Calculated properties

When the band of the free N-H stretch of hydrogen-bonded NH2 bonded to Al (one mode per cell) at the reacting site after the step N-H* + HfCl4 → N-HfCl3* + HCl on saturated AlN(10-10) with one Al–NH2 bond per topmost Al and one N–H bond per topmost N (0.9 nm² supercell) is calculated with r2SCAN+rVV10 (remark: noisy force constants; the product may have lower forms), the Cartesian force constant of the bonded pair projected onto the bond axis is 42.1 eV/Å².